When the gas-phase reaction NiCp(allyl) → NiCp + allyl is calculated with ωB97M-V//PBE0-D3(BJ) (remark: not checked against measurements; unsure, as CCSD(T) disagrees), the bond dissociation enthalpy at 298 K is 279.4 kJ/mol, the Gibbs energy of reaction at 298 K and 1 bar is 221 kJ/mol, the Gibbs energy of reaction at 500 K and 1 bar is 181 kJ/mol and the Gibbs energy of reaction at 700 K and 1 bar is 141 kJ/mol.

We ran ωB97M(2)//PBE0-D3(BJ) on the gas-phase reaction SO2Cl2 → SOCl2 + O (remark: not checked against measurements) and found that its bond dissociation enthalpy at 298 K is 392.1 kJ/mol.

We ran PBE0-D3(BJ) on the gas-phase reaction Be(OH)2 → Be(OH) + OH (remark: not checked against measurements) and found that its bond dissociation enthalpy at 298 K is 554.3 kJ/mol and its reaction entropy at 298 K and 1 bar is 143 J/(mol K).

When the gas-phase reaction AlH2(OMe) → AlH(OMe) + H is calculated with ωB97M(2)//PBE0-D3(BJ) (remark: not checked against measurements), the bond dissociation enthalpy at 298 K is 355.5 kJ/mol.

We ran PBE0-D3(BJ) on the gas-phase reaction Cu(guan)2 → Cu(guan) + guan (guan: N,N'-diisopropyl-2-dimethylamidoguanidinato) (remark: not checked against measurements) and found that its bond dissociation enthalpy at 298 K is 291.4 kJ/mol and its reaction entropy at 298 K and 1 bar is 219 J/(mol K).

We ran ωB97M(2)//PBE0-D3(BJ) on the gas-phase reaction HfMe(OMe)3 → Hf(OMe)3 + Me (remark: not checked against measurements) and found that its bond dissociation enthalpy at 298 K is 323.8 kJ/mol.

When the gas-phase reaction LaCl3(NH3) → LaCl3 + NH3 is calculated with PBE0-D3(BJ) (remark: not checked against measurements), the bond dissociation enthalpy at 298 K is 115.8 kJ/mol and the reaction entropy at 298 K and 1 bar is 136 J/(mol K).

We ran r2SCAN-D4//PBE0-D3(BJ) on the gas-phase reaction Co(CO)2(NO)(thf) → Co(CO)(NO)(thf) + CO (thf: tetrahydrofuran) (remark: this method missed its lab check; the functionals disagree widely; the program warned about an electronic state) and found that its bond dissociation enthalpy at 298 K is 155.1 kJ/mol.

When the gas-phase reaction ZnCl(StBu) → ZnCl + StBu is calculated with CCSD(T)//PBE0-D3(BJ) (remark: not checked against measurements), the bond dissociation enthalpy at 298 K is 343.6 kJ/mol.

When the gas-phase reaction Ti(NMe2)3(NC4H8) → Ti(NMe2)3 + NC4H8 (NC4H8: pyrrolidino) is calculated with PBE0-D3(BJ) (remark: not checked against measurements), the bond dissociation enthalpy at 298 K is 310.3 kJ/mol and the reaction entropy at 298 K and 1 bar is 177 J/(mol K).

When the gas-phase reaction MgCl(OiPr) → MgCl + OiPr is calculated with r2SCAN-D4//PBE0-D3(BJ) (remark: not checked against measurements), the bond dissociation enthalpy at 298 K is 372.3 kJ/mol.

When the gas-phase reaction Ti(NMe2)3(NEt2) → Ti(NMe2)2(NEt2) + NMe2 is calculated with r2SCAN-D4//PBE0-D3(BJ) (remark: not checked against measurements), the bond dissociation enthalpy at 298 K is 323.3 kJ/mol.

We ran CCSD(T)//PBE0-D3(BJ) on the gas-phase reaction Zr(SiMe3)(NMe2)3 → Zr(NMe2)3 + SiMe3 (remark: not checked against measurements) and found that its bond dissociation enthalpy at 298 K is 269.1 kJ/mol.

When the gas-phase reaction BMe2(NMe2) → BMe2 + NMe2 is calculated with r2SCAN-D4//PBE0-D3(BJ) (remark: not checked against measurements), the bond dissociation enthalpy at 298 K is 476.7 kJ/mol.

When the gas-phase reaction Zr(NMe2)2(OiPr)2 → Zr(NMe2)(OiPr)2 + NMe2 is calculated with ωB97M-V//PBE0-D3(BJ) (remark: not checked against measurements), the bond dissociation enthalpy at 298 K is 358.1 kJ/mol, the Gibbs energy of reaction at 298 K and 1 bar is 301 kJ/mol, the Gibbs energy of reaction at 500 K and 1 bar is 262 kJ/mol and the Gibbs energy of reaction at 700 K and 1 bar is 222 kJ/mol.

When the gas-phase reaction InF3(PMe3) → InF3 + PMe3 is calculated with ωB97M-V//PBE0-D3(BJ) (remark: this method missed its lab check), the bond dissociation enthalpy at 298 K is 151.5 kJ/mol, the Gibbs energy of reaction at 298 K and 1 bar is 112 kJ/mol, the Gibbs energy of reaction at 500 K and 1 bar is 82 kJ/mol and the Gibbs energy of reaction at 700 K and 1 bar is 53 kJ/mol.